Stillinger-Weber (force field) predicts that orthorhombic ordered Hg<sub>0.4</sub>Zn<sub>0.6</sub>Se<sub>0.2</sub>Te<sub>0.8</sub> (space group Imm2, no. 44) ((001) in-plane biaxial strain of -1.5%) has a strain-induced change in total energy of 2.368 meV/atom and a mean biaxial stress (tension positive) of -0.856 GPa.